clean Ru(0001), surface Ru atom (bonded to 9 Ru, and to O of the adsorbate; level with the adsorbate-free surface's top heavy atom) beside intact adsorbed EtCOOH, adsorption density 0.99 nm⁻² / RPBE ΔSCF on r²SCAN+rVV10 geometries (remark: its lab check passed, but had no case like this) / Ru 3d5/2 core-level binding energy relative to E_F (calibrated against one experimental peak) 279.87 eV / Ru 3d5/2 binding energy shift relative to the substrate peak -0.13 eV